Simulation summary

triclinic LiOH in P1, species: H2O, start: crystal by r2SCAN+rVV10 → total mass fraction releasable as H2O 37.6 %